| Formula | Symmetry | Method | Cell volume per atom [Å³/atom] |
|---|---|---|---|
| NbTaV | Imma, No. 74 | HISS | 16.7 |
| Si$_{6}$VW$_{2}$ | C222, No. 21 | r²SCAN | 13.1 |
| Au$_{4}$Si | Im$\bar{3}$m, No. 229 | LDA | 18.7 |
| Pt2SOTe2 | Cm | r2SCAN+rVV10 | 18.7 |